r²SCAN+rVV10 run on monoclinic ordered Ga0.5Al0.5IrTe4 (P2/m) finished: shear modulus = 28 GPa, Young modulus = 72 GPa
r2SCAN run on cubic Ba1 Rh1 Si1 (P2_13), elements: metals finished: energy cost of the most favourable interchange of two atoms of different species = 1.45 eV
HSE06 run on cubic Bi13 O20 (P23) finished: computed electronic band gap = 1.63 eV
r2SCAN run on NiP2 (Pnnm) finished: volumetric mass density = 4.87 g cm⁻³, energy relative to competing phases = -57 meV/atom, energy of cohesion = 4.24 eV atom⁻¹, density of states at the Fermi level = 0.19 per eV per atom [experimental value: NiP2 (C2/c): density = 4.62 g/cm³]
PBEsol run on KTa2W2N5 (P-6m2) finished: shear modulus = 166 GPa, Young modulus = 412 GPa
r2SCAN run on alpha-PbBiVO5 finished: cell volume per atom = 16.2 Å^3/atom
r2SCAN run on tetragonal Si1 Ta1 Te1 (P4/nmm), (001) facet finished: surface formation energy = 0.06 J/m2
r2SCAN run on Ni3Al2Si3 (Pmmn), (012) surface, no spin finished: electron work function = 4.65 eV
r²SCAN+U run on monoclinic Ac3 Al2 Fe1 O9 (C2/m) finished: shear modulus = 123 GPa, Young modulus = 305 GPa
r2SCAN run on tetragonal Ag2 O2 Zn1 (P4_12_12), (201) facet finished: surface formation energy = 0.87 J/m2
HSE06 run on tetragonal Ag2 Cu1 P1 S4 (I-42m) finished: computed smallest direct gap = 2.32 eV, computed E_gap with SO coupling = 2.02 eV, volumetric mass density = 4.45 g cm⁻³, energy relative to competing phases = 46 meV/atom
HSE06 run on monoclinic In1 O3 Ta1 (C2/m) finished: computed smallest direct gap = 2.49 eV
r2SCAN run on Sc4Zr2SiN8 (C2/m) finished: K0 = 214 GPa
r²SCAN+rVV10 run on Ba3Pt2 (R-3), (0001) surface finished: surface formation energy = 0.62 J/m2
r²SCAN+U run on trigonal Ca3 Mn5 O18 Sr3 Ti1 (P3) finished: enthalpy of formation = -2.67 eV atom⁻¹
HSE06 run on triclinic Cu1 F6 Ni1 (P-1) finished: largest local moment = 1.28 μB, magnetisation μ0M = 0.13 T